Computed values

| Crystal | System | Functional | Remark | Result |
|---|---|---|---|---|
| amorphous InGaZnO4 with a low mass density of 5.53 g cm⁻³ | Ga atom (neighbours O at 1.82, 1.85 and 1.87 Å; nearest metal Zn at 2.88 Å; 1.65 Å from the defect) with the most spin in its sphere at an O vacancy (charge +1; the missing O was bonded to 1 In and 2 Ga; nearest metals Ga at 1.7 Å, In at 2.2 Å, Ga at 2.5 Å, Zn at 3.0 Å and Ga at 3.5 Å) | DFT-r2SCAN | a learned potential made the glass; it may ionize in a larger cell; this form is never the stable one in HSE06 | integrated s spin density within the atom's PAW sphere 0.093 electrons; on-site p spin magnetisation within the PAW radius 0.095 electrons; d contribution to the atomic spin moment inside the PAW sphere 0.009 electrons |
| non-crystalline In–Ga–Zn oxide with [In]:[Ga]:[Zn] = 1:3:6 | O atom (neighbours Zn at 1.91 Å (which has 4 O), Zn at 1.97 Å (4 O), Ga at 2.00 Å (5 O), Zn at 2.35 Å (5 O); 2.4 Å from the defect) at interstitial H (charge 0; as H on metal; nearest metals Ga at 1.8 Å, Ga at 2.5 Å, Zn at 2.7 Å, Zn at 3.1 Å and Zn at 3.3 Å) | LAK on r2SCAN geometries | a learned potential made the glass; this form is never the stable one in HSE06 | integrated s spin density within the atom's PAW sphere 0.003 electrons; on-site p spin magnetisation within the PAW radius 0.137 electrons |
| amorphous ternary oxide containing gallium and zinc in a mole ratio of 2 to 1 | Ga atom (neighbours O at 1.83, 1.88 and 1.90 Å; H at 1.54 Å; nearest metal Ga at 2.94 Å; 1.54 Å from the defect) at an O vacancy holding one H (charge 0; as H on metal; the missing O was bonded to 2 Ga and 1 Zn; nearest metals Ga at 1.8 Å, Ga at 2.1 Å, Zn at 2.4 Å, Ga at 3.6 Å and Ga at 3.6 Å) | DFT-r2SCAN | a learned potential made the glass; it may ionize in a larger cell; this form is never the stable one in HSE06 | integrated s spin density within the atom's PAW sphere 0.008 electrons; on-site p spin magnetisation within the PAW radius 0.011 electrons; d contribution to the atomic spin moment inside the PAW sphere 0.003 electrons |
| amorphous ternary oxide containing gallium and zinc in a mole ratio of 1 to 2 | H atom (neighbours Zn at 1.85 Å (which has 4 O), Zn at 1.86 Å (4 O); nearest O at 2.37 and 2.47 Å) with the most spin in its sphere at interstitial H (charge 0; as H on metal; nearest metals Zn at 1.9 Å, Zn at 1.9 Å, Zn at 2.8 Å, Ga at 2.9 Å and Ga at 3.4 Å) | DFT-r2SCAN | a learned potential made the glass; the structure isn't a minimum in HSE06; this form is never the stable one in HSE06 | integrated s spin density within the atom's PAW sphere 0.236 electrons |